The (1 0 0) surface of Al2PtSiSr (I4mm, tetragonal) (film thickness 6.3 Å) was studied in r2SCAN meta-GGA, where its surface energy equals 1.19 J/m2.

Within PBEsol+D3, the (10-10) surface of BeSTe2Zn2 (P63mc, hexagonal) (film thickness 10.4 Å) (remark: doubtful: it includes the strain energy of another functional's geometry) is found to have a surface energy of 0.42 J/m2.

Within HSE06 hybrid DFT, the (0 1 0) surface of PbSe6Sn5 (C2/m, monoclinic) (film thickness 12.7 Å) (remark: doubtful: it includes the strain energy of another functional's geometry) is found to have a surface energy of 0.16 J/m2.

Within vdW-DF2, the (0 0 1) surface of BaGeIr (P213, cubic) (film thickness 6.7 Å) (remark: doubtful: it includes the strain energy of another functional's geometry) is found to have a surface energy of 0.75 J/m2.